Computed values

copper cobaltite [I41/amd] by HSE06 hybrid DFT → theoretical minimum direct band gap 2.61 eV; vs measured: CuCo2O4 (spinel, Fd-3m): optical gap = 1.38 eV (powder, direct transition, 32 nm crystallites, diffuse reflectance)
Cs3Ba2US6 [C2/m] by HSE06 hybrid DFT → theoretical minimum direct band gap 2.78 eV
Ca2MnSbO6 [P-1] by HSE06 hybrid DFT → theoretical minimum direct band gap 2.74 eV, theoretical band-gap energy (incl. SOC) 2.72 eV
Ag8SeCl6 [R-3] by HSE06 hybrid DFT → theoretical minimum direct band gap 1.68 eV, theoretical band-gap energy (incl. SOC) 1.38 eV
Cs6BrF5 [C2/m] by HSE06 hybrid DFT → theoretical minimum direct band gap 6.26 eV, theoretical band-gap energy (incl. SOC) 6.18 eV
LiTiSi2O6 [C2/c] by HSE06 hybrid DFT → theoretical minimum direct band gap 2.94 eV
C20H14F4I2N4O2 [P-1] by HSE06 hybrid DFT → theoretical minimum direct band gap 4.47 eV, theoretical band-gap energy (incl. SOC) 4.18 eV, theoretical minimum direct band gap with spin-orbit coupling 4.39 eV
Rb3YF6 [I4/mmm] by HSE06 hybrid DFT → theoretical minimum direct band gap 7.00 eV, theoretical band-gap energy (incl. SOC) 6.97 eV